Calculations on a CuAlSe2(110) [I-42d]/AlInP2(100) [P-4m2] [zincblende (110)] junction with r2SCAN+rVV10 (remark: not checked against measurements) yield a valence offset (film less substrate) of 0.29 eV and a conduction offset (film less substrate) of 0.01 eV.
Calculations on Ag3Zr on amorphous Al2O3 with r2SCAN with HSE06 band edges (remark: a learned potential made the glass; doubtful) yield a hole barrier of 4.503 eV.
Calculations on NiSi/SiGe(110) with r²SCAN yield an interface energy of 1.34 J/m².
With r2SCAN+rVV10, we obtain for the TaN-terminated tungsten carbide-type TaN(10−11)/Sb(0001) interface a work of separation of 1.40 J/m², a work of adhesion (at most twice the metal's surface energy) of 0.60 J/m², a contact angle of 0 degrees and a spacing of 2.54 Å.
Calculations on a GeTe(111) [Fm-3m]/Ac2O3(0001) [P-3m1] junction with r2SCAN+rVV10 with HSE06 band edges yield a valence offset (film less substrate) of 1.90 eV and a conduction offset (film less substrate) of -2.70 eV.
Calculations on Fe(100) [Im-3m] deposited on Ag2ZnSnS4(001) [I-42m] with r2SCAN+rVV10 with HSE06 band edges (remark: this method failed a lab check: a barrier's change between two metals on one substrate) yield an electron barrier of -0.33 eV and a hole barrier of 1.66 eV.
Calculations on the ZnTiO3(10−14)/CuAu(101) interface with r2SCAN+rVV10 yield a spacing of 1.73 Å.
With r2SCAN+rVV10, we obtain for CdSe(10-10) [P6_3mc] grown on Mg2Sn(111) [Fm-3m] a work of separation of 0.69 J/m², a shortest distance across of 2.56 Å and an interface dipole of 1.51 eV.
Calculations on LaSi/Si(001), with Sn segregated at the interface with r2SCAN with HSE06 band edges (remark: this method failed its lab check) yield an electron barrier of 0.24 eV and a hole barrier of 0.88 eV.
With r2SCAN with HSE06 band edges, we obtain for W on AlGaN2(000-1) (remark: this method failed its lab check) an electron barrier of 2.07 eV and a hole barrier of 2.12 eV.
Calculations on TaP(101) [I4_1md] deposited on BaZnO2(10-10) [P3_121] with r2SCAN+rVV10 with HSE06 band edges (remark: this method failed a lab check: a barrier's change between two metals on one substrate) yield an electron barrier of 0.45 eV and a hole barrier of 3.53 eV.
Calculations on the Al0.3125Ga0.6875As–Al0.1875Ga0.8125As0.875P0.125 heterointerface on a (001) GaAs substrate with HSE06 + SOC yield an electron barrier from the first layer into the second of -0.050 eV, a hole barrier from the first layer into the second of -0.033 eV, a computed first layer's gap of 1.718 eV and a computed second layer's gap of 1.635 eV.